Calculated properties

With PBEsol ΔSCF on r2SCAN+rVV10 geometries, we obtain for an O atom (bonded to Mo) of intact adsorbed MoO2Cl2 on clean amorphous InGaZnO₄ (0.86 nm⁻² coverage) (remark: not checked against measurements; one small patch, and a learned potential made the glass; partly dissociated, with a bond stretched by over 18%; at best metastable, as a reacted form is lower; less sure, as electrons probably drifted into a level that the hole pulls down) a core-level O 1s binding-energy shift (relative to O bonded to Mo in gaseous MoO2Cl2) of -1.25 eV.